DFT results

At the r2SCAN-D4/SMD//B3LYP-D4 level, In-As bond oxidation by H2O2 + H3O⁺ (aqueous, In(OH)2(H2O)-AsH2 cluster as a model for InAs) (3 additional explicit water molecules, 1 M preassociated etchant, stepwise oxidation) (remark: this method missed its lab check; the change with temperature is unreliable; B3LYP-D4 and ωB97M-V disagree, so the saddle may be misplaced; the metal has fewer neighbors than in many solids, so may react far more easily than its film; the metal may hold too few waters; ωB97M-V's barriers on metals are below measured ones) shows a log10 of the Eyring rate per bond in s⁻¹ (80 °C, 1 mol/L of preassociated etchant) of 2.4. According to LC-ωPBE-D3(BJ)/SMD//B3LYP-D4, the H3PO4-assisted Si(OH)3-NHSi(OH)3 + H2O reaction (aqueous Si–N cleavage, silicon nitride cluster model) (1 M etchant, 3 more waters treated explicitly, associative channel) (remark: this method missed its lab check; the change with temperature is unreliable; ωB97M-V's Si-N barriers are far below those from measured etch rates) has a log10 of the Eyring rate per bond in s⁻¹ (80 °C, 1 mol/L of etchant) of 4.0 and a log10 of the Eyring rate per bond in s⁻¹ (160 °C, 1 mol/L of etchant) of 3.4.